At the DFT-PBEsol level, the Te_Sn^0 defect in a sheet of Sn2TeSe6 (calculated in a cell of 27 atoms) shows an electron affinity χ of 4.98 eV.
According to DFT-PBEsol, trigonal SrNiTeO6 (P312, #149) (remark: doubtful) has a relative permittivity ε_r (electronic contribution, averaged over directions) of 5.561 and an isotropically averaged refractive index n(λ → ∞) of 2.358.
According to DFT-r2SCAN, the Al_i^0 defect in monoclinic Ga3Al3N5P (Cm, #8) (36-atom cell, chemical potentials of the pure elements) has an E_form of 4.64 eV.
According to DFT-PBEsol, rhombohedral Sc4Ru3Ga (R-3m, #166) has a computed band gap E_g of 0.00 eV.
At the DFT-PBEsol level, the Cl_S defect (site 2 of 3) in trigonal Hf3Sn2S3Se7 (P3m1, #156) (site fraction 1/9) (remark: doubtful) shows a total spin magnetic moment of the cell of 0.000 μ_B and a maximum local spin moment of 0.000 μ_B.
At the r2SCAN+D3(BJ)-ATM level, the Mo_Ta defect in monoclinic Mg2TaN3 (C2/m, #12) (site fraction 1/6) shows a substitutional energy of 3.13 eV.
At the SOGGA level, orthorhombic Y3GeTe2 (Immm, #71) (remark: doubtful: it includes the strain energy of another functional's geometry) shows an E_f of -1.30 eV/atom.
At the DFT-PBEsol level, the (110) tetragonal Sc3Ru2Ir surface (P4/mmm, #123) (4.5 Å thick) shows a surface energy of 1.97 J/m2.
At the DFT-r2SCAN level, hexagonal Zr6RuSi2 (P-62m, #189) shows a c33 of 138.2 GPa, a c44 of 67.83 GPa, an isotropic Poisson ratio (VRH) of 0.341, a polycrystalline longitudinal elastic wave velocity v_l of 5.333 km s⁻¹, a polycrystalline shear wave velocity of 2.621 km s⁻¹ and a Debye temperature derived from elastic moduli of 324.4 K.
According to DFT-r2SCAN, tetragonal Sn2HgBi2 (P4/mbm, #127) has a V/N of 30.7 Å3/atom.
According to DFT-PBEsol, trigonal Y2ZrZn3 (P-3m1, #164) has a lowest q = 0 optical phonon frequency ν_opt (minus sign if imaginary) of 78.27 cm^-1.
At the DFT-r2SCAN level, IrAl3 (P63/mmc) shows a cell length a of 4.270 Å and a unit cell dimension c of 7.745 Å. Experimentally, it has c = 7.756 Å (Na3As type).
At the DFT-HSE06 level, the Nb_Ta defect in cubic Ba3Ta4O12 (Im-3m, #229) (site fraction 1/8) shows a substitutional energy of 0.35 eV.
According to DFT-HSE06, the V_Cs^0 defect in rhombohedral CsLaSTe (R3m, #160) (28-atom cell, chemical potentials of the pure elements) (remark: doubtful: it includes the strain energy of another functional's geometry) has an E_form of 3.02 eV.
At the DFT-r2SCAN level, N substituting for C (site 4 of 8) in Nb3Si5C8 (P3m1) (12.5% N) shows a cell length a of 3.152 Å, a unit cell dimension c of 21.80 Å, an average distance from the impurity site to the 4 nearest atoms of 1.949 Å and a ΔV_atom/V_atom of -1.077 %.
According to DFT-r2SCAN, the Ti_Te^0 defect (next to 2 Ni and 2 Ti) in monoclinic TiNi2Te3 (P2_1/m, #11) (24-atom cell, chemical potentials of the pure elements) (remark: doubtful: it includes the strain energy of another functional's geometry) has an E_form of 2.66 eV.
At the DFT-PBEsol level, orthorhombic YbNi2Si2 (Fmmm, #69) shows a V/N of 14.4 Å3/atom.
At the DFT-PBEsol level, the Zn_Al defect (site 3 of 3) in trigonal Al3B3As4Sb2 (P3m1, #156) (with 8.33% zinc) shows a cell length a of 3.770 Å, a unit cell dimension c of 19.21 Å, an average distance from the impurity site to the 4 nearest atoms of 2.368 Å and a ΔV_atom/V_atom of -0.110 %.
At the rev-vdW-DF2 level, the C_i^0 defect in trigonal Pd2AuAgSn4 (P-3m1, #164) (32-atom cell, chemical potentials of the pure elements) (remark: doubtful: it includes the strain energy of another functional's geometry) shows an E_form of 4.09 eV.
At the DFT-r2SCAN level, the Cr_Pt defect (site 3 of 3) in tetragonal PtS (P4_2/m, #84) (site fraction 1/16) shows a cell length a of 6.451 Å, a unit cell dimension c of 6.650 Å, an average distance from the impurity site to the 4 nearest atoms of 2.413 Å and a ΔV_atom/V_atom of 0.540 %.
At the DFT-HSE06 level, the N_C defect in hexagonal Hf4AuC2S (P-6m2, #187) (site fraction 1/8) (remark: doubtful: it includes the strain energy of another functional's geometry) shows a substitutional energy of -1.21 eV.
At the DFT-PBEsol level, tetragonal Y2SiGeO7 (P4_3, #78) shows a static dielectric constant κ of 11.0.
At the B1WC level, N substituting for S (site 2 of 4) in MnSb2S4 (P-1) (1 in 16) (remark: not the ground state) shows a total spin magnetic moment of the cell of 19 μ_B and a maximum local spin moment of 4.410 μ_B.
At the MS-PBEl level, orthorhombic Zr3Rh2PdAl2In (Amm2, #38) shows an E_f of -0.85 eV/atom.
At the DFT-PBEsol level, a slab model of the (110) surface of W2PtPd3 (~9 Å thick, indexed on the ordered crystal's axes) shows a work function of 5.21 eV.
At the DFT-HSE06 level, a slab model of the (001) surface of ZrAgAl (~11 Å thick, indexed on the ordered crystal's axes) shows a computed band gap E_g of 0.00 eV.
At the DFT-r2SCAN level, the (110) tetragonal Fe5Sb4 surface (I4/m, #87) (19.6 Å thick) shows a density of states within about 0.2 eV of the Fermi energy of 0.619 states/eV per atom, a spin polarization near the Fermi level of -33.46 % and a maximum local spin moment of 2.648 μ_B.
At the HISS level, the (110) surface of MgZn2O3 (C2221) (12.9 Å film) shows an IP of 7.63 eV.
At the DFT-PBEsol level, the (010) monoclinic La6BiSe5 surface (C2/m, #12) (6.5 Å thick) shows a work function of 2.40 eV.
At the DFT-PBEsol level, the Ag_Ga defect in rhombohedral LaGaO3 (R-3c, #167) (site fraction 1/8) shows a total spin magnetic moment of the cell of 2 μ_B and a maximum local spin moment of 0.733 μ_B.
At the DFT-r2SCAN level, the (110) tetragonal Zr4CoPt surface (P4/mcc, #124) (9.1 Å thick) shows an average nearest-neighbor distance ⟨d_NN⟩ of 2.645 Å, a distance between the top and bottom atomic planes of the slab of 8.322 Å and a minimum nearest-neighbour distance of 2.414 Å.
According to r2SCAN-L, a neutral Pt vacancy in Mo6PtGa (Pm-3) (32-atom cell, from the pure elements) (remark: doubtful: it includes the strain energy of another functional's geometry) has an E_form of 3.71 eV.